Simulation summary

Within r2SCAN+rVV10 with HSE06 band edges, Fm-3m iridium(110) on top of F-43m gallium phosphide (110) (remark: this method failed a lab check: a barrier's change between two metals on one substrate) is found to have an electron barrier of 1.11 eV and a hole barrier of 1.11 eV.